First-principles data

PBEsol on HSE06 geometries gives an oxygen–gallium defect pair (O_i–Ga_Al) in corundum (aluminium oxide) (spin-1/2 center with charge +1 and roughly C1 symmetry) a spin population summed over all Al atoms of 0.01 electrons, a spin population summed over all Ga atoms of 0.00 electrons and a spin population summed over all O atoms of 0.99 electrons.